Computed values

Ar diffusion along the Σ5 (210)[001] symmetric tilt grain boundary in fcc Rh | r2SCAN (remark: this method missed its lab check) | Ar_Rh–V_Rh pair migration barrier along [001]: 2.15 eV | Ar_Rh–V_Rh pair migration barrier along [1-20]: 2.67 eV | activation energy for migration of the Ar interstitial or interstitialcy along [001]: 1.24 eV